Calculated properties

According to r²SCAN+D3(BJ), a neutral interstitial Li atom (Li_i) in ordered Ga0.5Al0.5Te0.5Se0.5 (P3m1) (48-atom host supercell) has a largest shift of a host atom of 0.120 Å. According to r²SCAN, a neutral interstitial H atom (H_i) in NiB (C2/c) (32-atom host supercell) has a largest shift of a host atom of 0.059 Å. According to r²SCAN, a neutral Na interstitial (Na_i) in NaAlP2S6 (Fdd2) (40-atom host supercell) has a largest shift of a host atom of 0.166 Å. At the r²SCAN level, a neutral Ag-on-Al antisite (Ag_Al) (next to 6 Al and 6 Cu) in Ag2Cu3Al2 (R3m) (28-atom host supercell) shows a largest shift of a host atom of 0.090 Å. According to PBEsol, a neutral Sb interstitial (Sb_i) in NaCl-type USb (32-atom host supercell) has a largest shift of a host atom of 0.229 Å. According to r²SCAN, a neutral interstitial O atom (O_i) in Co9B2Ge4 (I-42m) (30-atom host supercell) has a largest shift of a host atom of 0.316 Å. At the r²SCAN level, a neutral Sr interstitial (Sr_i) in SrRuAlO6 (P312) (27-atom host supercell) shows a largest shift of a host atom of 0.469 Å. At the r²SCAN level, a neutral Se interstitial (Se_i) in K2PbZrSe4 (P2/m) (32-atom host supercell) shows a largest shift of a host atom of 1.288 Å. According to r²SCAN+rVV10, a neutral W interstitial (W_i) in ordered W0.8Mo0.2S1.4Se0.6 (Cm) (30-atom host supercell) has a largest shift of a host atom of 0.097 Å. According to r²SCAN, a neutral Li interstitial (Li_i) in RbLiHgF6 (P312) (27-atom host supercell) has a largest shift of a host atom of 0.322 Å. According to r²SCAN, a neutral N interstitial in ZnGa3Al12 (P4/mmm) (32-atom cell) has a largest shift of a host atom of 0.484 Å. At the HSE06 level, a neutral Si-on-C antisite (next to 1 C) in SiC (Amm2) (48-atom cell) shows a largest shift of a host atom of 0.314 Å. According to r²SCAN, a neutral vacancy on the Ga sublattice (V_Ga) (site 4 of 6) in Ga6N3P2As (Pm) (24-atom host supercell) has a largest shift of a host atom of 0.801 Å. According to r²SCAN+D3(BJ), a neutral I interstitial in Au2BrI (Cmme) (32-atom cell) has a largest shift of a host atom of 3.331 Å. According to r²SCAN, a neutral interstitial B atom (B_i) in VW4O12 (I4/mmm) (34-atom host supercell) has a largest shift of a host atom of 0.296 Å. According to HSE06, a neutral vacancy on the O sublattice (V_O) (4-fold site) in ordered Hf0.75Zr0.25O2 (P-42m) (24-atom host supercell) has a largest shift of a host atom of 0.087 Å. According to r²SCAN, a neutral Sn interstitial (Sn_i) in Pb6CdSnS8 (P2/m) (32-atom host supercell) has a largest shift of a host atom of 3.174 Å. At the PBEsol level, a neutral interstitial C atom (C_i) in Au6InSn3 (Cmc21) (40-atom host supercell) shows a largest shift of a host atom of 0.755 Å. According to r²SCAN, a neutral Li interstitial in BaMg2As2 (I4/mmm) (45-atom cell) has a largest shift of a host atom of 0.601 Å. According to r²SCAN, a neutral Ti interstitial (Ti_i) in Ti4P3 (I-43d) (28-atom host supercell) has a largest shift of a host atom of 0.356 Å. At the r²SCAN level, a neutral P interstitial in MnCoP6 (C2/m) (32-atom cell) shows a largest shift of a host atom of 0.621 Å. At the r²SCAN level, a neutral Cr interstitial (Cr_i) in FrCrN2 (Fd-3m) (32-atom host supercell) shows a largest shift of a host atom of 0.544 Å. According to r²SCAN, a neutral interstitial Li atom (Li_i) in Fr2KAgF6 (Fm-3m) (30-atom host supercell) has a largest shift of a host atom of 0.640 Å. According to PBEsol, a neutral Cu-on-Ni antisite (Cu_Ni) (site 1 of 3) in CoNi3Cu2Al6 (Amm2) (24-atom host supercell) has a largest shift of a host atom of 0.033 Å. According to r²SCAN, a neutral Li interstitial in MgZn3Si2O8 (C2) (28-atom cell) has a largest shift of a host atom of 0.274 Å. At the PBEsol level, a neutral vacancy on the Si sublattice (V_Si) (next to 1 Ge and 3 Si) in ordered Sn0.6Ge0.1Si0.3 (P1) (30-atom host supercell) shows a largest shift of a host atom of 1.965 Å. At the HSE06 level, a neutral H interstitial in Na3POS3 (Cmc21) (32-atom cell) shows a largest shift of a host atom of 0.503 Å. According to r²SCAN, a neutral Al interstitial (Al_i) in BaCu2Al3 (P6/mmm) (36-atom host supercell) (remark: doubtful: a label or description may not fit the structure that was computed) has a largest shift of a host atom of 2.263 Å. At the r²SCAN level, a neutral O interstitial (O_i) in YCu3O4 (Pm-3n) (32-atom host supercell) shows a largest shift of a host atom of 0.398 Å. According to r²SCAN+D3(BJ), a neutral S interstitial (S_i) in HfTaSSe3 (P3m1) (24-atom host supercell) has a largest shift of a host atom of 1.065 Å. At the r²SCAN level, a neutral Ta-on-Mo antisite in Ta7Mo (R-3m) (32-atom cell) shows a largest shift of a host atom of 0.058 Å. At the r²SCAN level, a neutral interstitial B atom (B_i) in CrNi3S4 (P-43m) (32-atom host supercell) shows a largest shift of a host atom of 1.090 Å.